Simulation summary

amorphous InGaZnO4 (cooled at 270 K/ps), Zn atom (bonded to 3 O; to 4 O without the defect; 1.65 Å from the defect) at an O vacancy (charge 0; the missing O was bonded to 2 In and 2 Zn; nearest metals Zn at 1.7 Å, In at 1.9 Å, In at 2.1 Å, Zn at 2.6 Å and Zn at 3.2 Å) by HSE06 on r2SCAN geometries (remark: such values missed their lab check; a learned potential made the glass) → ⁶⁷Zn quadrupolar coupling constant C_Q 6.2 MHz